DFT results

| crystal | symmetry | method | formation energy [eV per atom] |
|---|---|---|---|
| tetragonal Cs<sub>4</sub>AgI<sub>3</sub> | P4/mmm | r2SCAN+rVV10 | -1.31 |